DFT results

With PBE+D3, we obtain for In2Ga3AlAs5P in P1 (remark: doubtful: it includes the strain energy of another functional's geometry) an excess enthalpy over a mechanical mixture of C2 In2Ga3AlAs6 and C2 In2Ga3AlP6 of 2.167 meV/atom.